Calculated properties

When fluorine incorporated on the oxygen sublattice in wurtzite beryllium oxide (Cs geometry, charge q = -1) is calculated with RPBE at r2SCAN's lattice, the smallest bond length r(F–Be) at the defect centre is 1.498 angstrom.